Calculated properties

Ba2CuWO6 (I4/mmm, tetragonal) by DFT-r2SCAN => ρ 7.61 g/cm³, energy relative to competing phases 9 meV/atom, atomisation energy per atom 5.80 eV per atom
NiCuAl3 (P21/m, monoclinic) by DFT-r2SCAN => ρ 4.82 g/cm³, atomisation energy per atom 4.32 eV per atom, total DOS at the Fermi energy 0.193 per eV per atom